Computed values

interface of AgNbO3 with NaSbO3 grown on PbTiO3(001); a dielectric-dependent hybrid + spin-orbit coupling; hole barrier from the first layer into the second 1.41 eV; calculated first layer's gap 2.32 eV; calculated second layer's gap 3.07 eV
orthorhombic YScO3(001)/tetragonal CoF2(100) stack; r2SCAN+rVV10; work of separation 2.39 J/m²; shortest distance across 1.92 Å; interface dipole -1.69 eV
cubic MgO(100) grown on orthorhombic BaCeO3(001); r2SCAN+rVV10 with HSE06 band edges; valence offset (film less substrate) 0.0119 eV; conduction offset (film less substrate) 2.81 eV
Pm-3m Ba3SnO(100) on Fdd2 Y3Ge5(001); r2SCAN+rVV10; work of separation 1.35 J/m²; shortest distance across 3.16 Å; contact potential -1.79 eV